DFT results

Task: estimate the r²SCAN result for antifluorite Na2S (space group Fm-3m).
Answer: crystallographic density Dx 1.882 g/cm^3, ⟨dNN⟩ 2.817 Å, unit-cell edge length a 6.506 Å and ⟨dNN⟩ (Na site, 4-fold coordination) 2.817 Å
As measured, it has a density of 1.9 g/cm³ and a = 6.539 Å (antifluorite).